Relaxed structures from a DFT study of Ga on Hf's site near the interface of amorphous HfO2 on amorphous In3GaZn2O8

They can include metastable forms and reference structures, such as a clean host or a free molecule. Learned potentials proposed many of the starting structures, and made any amorphous part.

A periodic cell (Ga21Hf79In60O320Zn40, charge -1), relaxed in HSE06:
520
Lattice="11 11 0 -11 11 0 0 0 26.6804" pbc="T T T"
O 4.346 5.787 0.327
In 1.718 9.246 0.262
O 4.343 16.781 0.321
In 1.719 20.24 0.266
O -5.953 11.03 0.53
O 5.045 11.037 0.529
O -7.519 8.288 0.715
O 3.476 8.293 0.717
Ga 0.831 4.078 0.753
Ga 0.833 15.077 0.753
O -0.491 5.398 0.921
O -0.491 16.395 0.919
In -1.361 1.825 0.956
In -1.358 12.824 0.954
O 0.405 7.791 1.117
Zn -5.93 12.887 1.108
Zn 5.071 12.892 1.113
O 0.41 18.783 1.116
O -3.966 5.31 1.426
Zn -4.099 7.395 1.418
Zn 6.903 7.397 1.42
O -3.963 16.311 1.429
O -3.574 9.677 1.469
O 7.429 9.679 1.47
O -2.147 7.359 1.561
O -2.143 18.36 1.566
In -1.394 9.402 1.792
In -1.392 20.402 1.793
O 0.606 2.589 1.913
O 0.694 10.222 1.892
In -9.097 11.94 1.927
In 1.909 11.946 1.922
O 0.604 13.589 1.913
O 0.696 21.214 1.895
O 1.94 5.073 1.96
In -6.148 9.522 1.958
In 4.853 9.526 1.954
O 1.942 16.068 1.965
In 3.658 6.535 2.103
In 3.66 17.529 2.099
Zn -3.787 11.415 2.31
Zn 7.215 11.419 2.308
In -2.103 5.277 2.356
Ga 0.729 6.464 2.4
O -7.438 13.149 2.434
O 3.562 13.157 2.44
Zn -5.063 15.137 2.438
In -2.099 16.277 2.356
Ga 0.734 17.462 2.403
O -1.768 11.417 2.484
O 9.234 11.416 2.487
O -4.551 13.29 2.513
O 6.452 13.293 2.515
Zn 5.944 15.138 2.45
O -1.826 3.214 2.768
O -5.623 7.629 2.755
O 5.377 7.633 2.756
O -1.822 14.215 2.773
O -7.893 10.408 2.92
O 3.107 10.412 2.917
Zn 3.022 3.822 3.256
O 2.113 7.368 3.261
Zn 3.024 14.824 3.275
O 2.119 18.367 3.26
O 4.603 5.042 3.437
O 4.605 16.044 3.44
O 5.759 10.713 3.548
O -5.24 10.707 3.553
O -0.515 5.993 3.656
In 1.515 9.261 3.685
O -0.508 16.987 3.657
In 1.518 20.256 3.694
O -0.761 9.105 3.881
Zn -6.803 11.841 3.854
Zn 4.193 11.842 3.859
O -0.756 20.103 3.884
In -0.001 3.338 4.004
Zn -3.229 13.446 3.971
Zn 7.77 13.447 3.981
In 0.004 14.346 4.011
O -3.116 5.631 4.24
O -3.105 16.634 4.242
O 0.648 1.273 4.317
O 0.647 12.282 4.323
In -1.074 11.121 4.531
In 9.923 11.117 4.534
O 1.842 3.991 4.736
In -5.252 6.587 4.666
In 5.753 6.589 4.662
In -1.783 7.396 4.676
In -1.78 18.395 4.674
O 1.845 15.004 4.756
O -3.741 8.105 4.866
O 7.263 8.108 4.862
O -3.009 11.681 4.945
O 7.991 11.684 4.95
In -4.388 9.941 5.332
In 6.609 9.944 5.324
O -7.55 12.298 5.515
O 3.445 12.31 5.517
O -1.217 3.666 5.63
O -1.203 14.676 5.643
O 3.809 6.912 5.66
O -9.179 9.297 5.742
O 1.813 9.308 5.732
O -3.936 14.099 5.68
O 7.049 14.1 5.689
O 3.806 17.905 5.674
Ga -2.924 4.658 5.855
Ga -2.912 15.66 5.855
In 2.584 5.259 6.199
In 2.583 16.259 6.233
O -6.281 9.7 6.326
O 4.713 9.71 6.31
In -9.491 12.093 6.265
In 1.505 12.092 6.272
O -4.687 16.523 6.347
O -4.696 5.525 6.354
Ga -7.675 8.466 6.518
Ga 3.32 8.474 6.5
O -0.384 11.019 6.539
O 10.627 11.006 6.536
O -1.123 7.917 6.556
O -1.112 18.903 6.556
Ga -6.76 11.394 6.928
Ga 4.235 11.399 6.927
Zn -5.497 14.591 6.852
Zn 5.494 14.597 6.887
Zn 0.294 9.162 6.984
In -3.39 12.426 6.958
In 7.596 12.425 6.967
Zn 0.299 20.15 6.99
O -3.578 10.362 7.211
O 7.408 10.361 7.206
O 3.822 4.236 7.447
O -2.195 5.299 7.447
O 0.981 5.501 7.429
O -5.448 12.566 7.398
O 5.54 12.574 7.407
O 3.823 15.266 7.505
O -2.192 16.295 7.455
O 1.002 16.49 7.498
In -0.442 3.949 7.66
In -0.444 14.951 7.68
O 0.833 2.226 7.921
Ga -1.86 7.027 7.947
O -8.284 11.261 7.921
O 2.712 11.261 7.918
O 0.832 13.232 7.932
Ga -1.861 18.026 7.949
O -1.935 2.298 8.065
O -1.938 13.3 8.076
Zn -4.653 6.053 8.179
O 2.78 8.109 8.22
Zn -4.641 17.047 8.174
O 2.786 19.097 8.243
In -0.722 11.566 8.59
In 10.278 11.561 8.574
O -3.472 7.544 8.741
O 7.526 7.538 8.73
O -4.675 15.073 8.79
O 6.322 15.086 8.809
Zn 1.449 6.707 8.931
O 0.451 9.762 8.866
O 0.454 20.748 8.874
Zn 1.456 17.702 8.995
In 7.011 9.624 9.083
In -3.97 9.651 9.097
O -0.595 6.998 9.288
O -0.606 18.002 9.3
Zn -5.589 12.319 9.42
Zn 5.403 12.307 9.431
Zn -8.886 12.905 9.37
Zn 2.106 12.926 9.381
In 4.291 4.453 9.495
In -8.408 9.76 9.543
In 2.588 9.761 9.543
O -5.979 10.388 9.573
O 5.014 10.377 9.567
In 4.294 15.456 9.555
O 9.011 10.029 9.728
O -3.721 12.261 9.737
O 7.276 12.274 9.72
In -2.996 3.358 9.756
O -0.985 4.217 9.783
O -5.745 6.412 9.841
O 5.243 6.408 9.818
O -1.974 10.035 9.758
In -3.002 14.353 9.768
O -0.995 15.219 9.805
O 3.967 13.448 9.9
O -7.027 13.452 9.894
O 2.627 5.598 10.119
Ga -0.483 8.783 10.279
O 2.648 16.639 10.259
Ga -0.526 19.785 10.268
O -0.608 1.174 10.527
O -0.605 12.198 10.541
O 1.33 8.042 10.692
O -8.691 11.424 10.75
O 2.296 11.439 10.743
O 1.309 19.025 10.719
Ga -1.211 5.887 10.78
Ga -1.238 16.888 10.791
In -4.004 7.046 10.993
In 6.943 7.027 11.028
In 3.706 7.144 11.097
O 1.607 2.911 11.165
O -3.003 5.259 11.166
O -4.363 9.061 11.164
O 6.644 9.059 11.153
In 8.485 11.57 11.244
O 1.621 13.946 11.202
O -3.028 16.251 11.17
In 3.763 18.161 11.16
O -1.84 7.651 11.322
In -2.504 11.578 11.268
O -1.869 18.643 11.327
O -7.429 9.133 11.527
O 3.564 9.134 11.522
Ga -5.845 10.122 11.539
Ga 5.153 10.099 11.545
In -0.426 3.003 11.589
In -0.424 14.022 11.617
O -2.514 2.697 11.782
Zn -10.258 11.364 11.844
O -2.525 13.704 11.806
Zn 0.742 11.367 11.857
In -7.439 12.932 11.939
In 3.545 12.888 11.938
In 1.978 4.757 11.997
O -0.165 9.656 12.106
O 4.033 15.046 12.126
In 2.019 15.761 12.116
O -0.229 20.667 12.089
O 3.988 4.057 12.152
O -0.162 5.189 12.168
O -5.579 11.878 12.224
O 5.416 11.863 12.212
O -0.147 16.22 12.171
O 5.366 6.762 12.542
O -5.593 6.741 12.555
In 1.393 8.286 12.828
In 1.282 19.296 12.795
Zn -2.92 4.225 12.926
O 2.599 6.537 12.888
Zn -3.081 15.205 12.927
O -2.94 10.685 13.042
O 8.044 10.693 13.022
In -1.855 8.785 13.082
In -1.928 19.779 13.08
O -0.172 1.501 13.161
O -0.18 12.502 13.17
O 2.596 17.584 13.155
Ga 4.975 16.083 13.274
Ga 4.764 5.197 13.354
O -8.38 12 13.565
O 2.62 11.967 13.585
O 5.203 9.845 13.675
O -5.797 9.853 13.67
O -0.285 7.482 13.838
O 6.411 15.111 13.802
O -4.739 15.204 13.828
O -0.34 18.465 13.857
O 1.257 3.937 13.958
Zn -5.113 8.049 13.986
Zn 5.78 8.001 14.025
O 1.211 14.917 13.951
O -3.252 7.748 14.107
O 7.676 7.755 14.113
Hf -4.648 11.423 14.214
Hf 6.36 11.402 14.208
Zn -7.633 10.356 14.325
O -1.764 4.632 14.431
Hf 0.059 5.609 14.394
Zn 3.378 10.289 14.365
O -1.855 15.582 14.41
Hf -0.068 16.552 14.367
O 2.228 19.754 14.642
Hf 1.2 2.048 14.67
Zn -1.212 11.735 14.711
Zn 9.804 11.714 14.709
Hf 1.195 13.012 14.693
O 2.266 8.68 14.752
O 4.322 16.299 15.009
O 4.251 5.42 15.124
O -5.79 12.943 15.109
O 5.232 12.937 15.09
Hf 3.131 17.991 15.342
O -10.502 10.931 15.392
O 0.5 10.949 15.4
O -2.933 11.494 15.39
O 8.082 11.451 15.387
Zn -2.667 6.705 15.56
Ga 3.193 7.069 15.639
Zn -2.734 17.728 15.57
O -0.545 2.427 15.66
O -6.107 7.976 15.672
O 4.834 8.009 15.721
O -0.557 13.454 15.668
O 1.57 6.073 15.809
Hf 5.85 14.905 15.772
Hf -5.245 14.967 15.786
O 1.466 16.918 15.798
O -5.134 10.765 16.182
O 5.872 10.778 16.191
O -8.537 13.347 16.232
O 2.473 13.399 16.225
O -1.015 16.944 16.245
O -0.928 5.96 16.254
O -7.868 10.7 16.287
O 3.128 10.741 16.306
Hf -1.703 3.872 16.422
O -4.027 5.465 16.381
O -3.56 13.84 16.41
O 7.514 13.823 16.381
Hf -1.777 14.864 16.439
O -4.054 16.465 16.41
Hf -9.623 9.736 16.679
Hf 1.4 9.723 16.661
Hf -6.662 12.209 16.838
Hf 4.359 12.23 16.839
O -3.337 7.943 17.061
O 7.641 7.952 17.074
Hf -5.173 8.931 17.196
Hf 5.803 8.941 17.205
Hf -3.224 11.944 17.317
Hf 7.799 11.932 17.311
O 4.687 14.404 17.337
O 2.485 18.819 17.258
O 2.545 7.863 17.419
O -0.174 8.304 17.391
O -6.406 14.415 17.364
O -0.204 19.29 17.382
O 0.191 4.127 17.575
Hf 0.697 6.43 17.637
O 0.14 15.131 17.596
Hf 0.635 17.412 17.625
O -1.533 10.703 17.664
O 9.486 10.701 17.666
Hf 2.074 3.328 17.905
Hf 2.018 14.327 17.906
O -1.729 2.098 18.238
O -2.327 4.676 18.202
O -1.753 13.1 18.235
O -2.358 15.675 18.227
Hf -3.889 6.028 18.344
Hf -1.938 8.823 18.336
O -5.061 12.281 18.323
O 5.958 12.291 18.317
Hf -1.957 19.828 18.345
O -5.674 7.395 18.431
Hf -3.921 17.044 18.364
O 5.337 7.411 18.469
O -6.493 9.892 18.526
O -3.775 10.033 18.522
O 7.239 10.049 18.53
O -9.701 10.683 18.477
O 1.301 10.683 18.474
O 4.511 9.911 18.552
O 2.201 5.193 18.735
O -7.627 12.868 18.683
O 3.373 12.909 18.676
O 2.186 16.197 18.701
O 0.921 2.16 19.125
O 0.903 13.148 19.116
Hf -0.497 0.588 19.221
Hf -0.5 11.576 19.216
O -5.015 15.809 19.328
O 6.01 15.812 19.323
Hf -0.912 3.697 19.423
Hf -7.362 8.152 19.394
Hf 3.603 8.156 19.367
Hf -5.758 14 19.45
Hf 5.253 14.005 19.439
Hf -0.942 14.693 19.427
O -0.296 5.877 19.516
O -2.629 7.203 19.497
O -0.302 16.896 19.508
O -2.638 18.207 19.506
O 1.49 7.732 19.796
O 1.527 18.742 19.765
O -0.976 9.514 19.997
Hf -5.101 10.7 20.026
Hf 5.919 10.713 20.042
O -0.967 20.503 19.997
Hf -8.496 11.688 20.099
Hf 2.513 11.679 20.074
O 6.832 13.444 20.515
O -4.168 13.451 20.514
Hf 1.539 5.794 20.645
Hf 1.542 16.798 20.626
O -1.153 1.962 20.696
O -2.269 4.504 20.722
O 3.632 6.585 20.667
O 2.734 9.721 20.744
O -6.475 12.043 20.734
O 4.527 12.05 20.724
O -1.154 12.953 20.695
O -2.269 15.511 20.74
O 3.643 17.561 20.65
O -8.272 9.73 20.751
O -5.925 9.032 20.908
O 5.113 9.071 20.949
O -10.356 11.204 21.004
O 0.655 11.202 20.995
O 0.501 15.006 21.026
O 0.496 4.003 21.051
Hf -1.683 6.344 21.134
O 4.312 14.7 21.147
Hf -1.686 17.355 21.137
Hf 0.716 9.092 21.199
O -6.696 14.696 21.154
Hf 0.716 20.092 21.19
O -3.684 10.639 21.389
O 7.361 10.669 21.388
O -8.691 12.936 21.727
O 2.315 12.936 21.706
O 0.107 6.984 21.907
O 0.117 17.994 21.884
Hf -3.51 14.501 21.996
Hf 7.501 14.496 21.99
Hf 0.323 2.162 22.077
O -2.943 7.612 22.1
Hf 0.336 13.159 22.062
O -2.944 18.617 22.105
Hf 4.397 5.507 22.227
Hf 4.402 16.497 22.226
O -4.58 5.216 22.386
O -4.585 16.223 22.389
O 2.269 5.644 22.546
O 2.267 16.649 22.529
Hf -7.091 9.151 22.599
Hf 3.918 9.153 22.591
Hf 4.163 13.156 22.645
Hf -2.783 9.526 22.662
Hf 8.221 9.533 22.664
Hf -6.841 13.159 22.657
O 1.971 8.575 22.827
O -0.769 9.414 22.798
O 1.972 19.573 22.826
O -0.764 20.411 22.801
O -2.137 5.359 23.075
O -6.789 11.045 23.126
O 4.211 11.051 23.124
O -2.137 16.37 23.082
O -2.095 2.62 23.276
O -6.197 7.38 23.272
O 4.801 7.379 23.282
O -4.801 13.369 23.262
O 6.203 13.369 23.258
O -2.107 13.626 23.277
O 4.047 4.059 23.64
O 4.043 15.056 23.633
O 0.607 0.686 23.725
O 0.605 11.687 23.716
O 0.429 3.257 23.823
Hf -3.724 6.588 23.795
Hf 1.355 6.879 23.82
O 0.426 14.256 23.81
Hf -3.727 17.595 23.801
Hf 1.356 17.874 23.816
O -2.378 10.918 24.246
O -3.709 8.65 24.264
O 7.29 8.653 24.268
O 8.627 10.917 24.253
Hf -1.278 15.221 24.547
Hf -1.276 4.223 24.551
O -7.784 12.835 24.568
O 3.213 12.84 24.56
Hf -0.48 10.261 24.685
Hf -3.456 12.709 24.67
Hf 7.546 12.708 24.667
Hf -0.477 21.258 24.69
O -7.242 9.211 24.848
O -0.057 5.919 24.912
O 3.76 9.218 24.851
O -4.857 11.203 24.943
O 6.146 11.203 24.942
O -0.058 16.919 24.907
O -5.232 5.811 25
O 5.769 5.815 25.006
O 2.818 17.315 25.04
O 2.816 6.32 25.051
O 0.593 8.518 25.241
O 0.597 19.515 25.241
Hf 1.174 1.913 25.259
Hf -6.866 11.127 25.267
Hf 4.136 11.133 25.263
Hf 1.174 12.914 25.251
O -2.959 3.514 25.478
O -2.573 6.252 25.477
O -2.957 14.514 25.484
O -2.575 17.256 25.483
Hf 3.853 4.352 25.605
Hf -6.5 7.4 25.584
Hf 4.499 7.406 25.585
Hf 3.852 15.344 25.599
Hf -3.695 9.903 26.074
Hf 7.307 9.904 26.074
O -0.145 0.583 26.194
O -0.404 3.132 26.212
O -1.694 9.161 26.216
O -0.146 11.584 26.187
O -0.401 14.131 26.207
O -1.691 20.159 26.22
O 2.166 3.522 26.28
Zn -4.238 4.689 26.304
O 2.164 14.523 26.277
Zn -4.233 15.694 26.306
Hf -0.968 7.119 26.362
O -5.733 14.204 26.415
O 5.267 14.197 26.406
Hf -0.966 18.117 26.362
O -8.617 11.294 26.507
O 2.382 11.302 26.502
O -4.949 8.312 26.553
O 6.049 8.317 26.56
O -3.038 11.97 26.624
O 7.961 11.972 26.625
